formula	system	functional	remark	result
bare GaN(10-10)	N atom (in H7NSi3; bonded to 3 Si) of reacted trisilylamine (split into H7NSi3 (on N) and 2 × H (on Ga)), coverage 1.01 per nm²	HSE06 ΔSCF on r2SCAN+rVV10 geometries	its lab check passed, but had no case like this; other products may be lower	N 1s binding energy (referenced to the vacuum level of the adsorbate-free surface, calibrated to one measured line) 403.16 eV; binding energy offset of the nitrogen 1s photoemission peak from the substrate's own peak 1.37 eV
bare (110)-oriented molybdenum surface	N atom (in C4H11NSi; bonded to 2 C and Si, and to Mo of the surface) of reacted SiH3(NEt2) (split into C4H11NSi (on Mo) and 2 × H (on Mo)), 0.89 nm⁻² coverage	r2SCAN ΔSCF on r2SCAN+rVV10 geometries	its lab check passed, but had no case like this; other products may be lower	BE(N 1s) relative to the Fermi edge with single-line experimental calibration 399.01 eV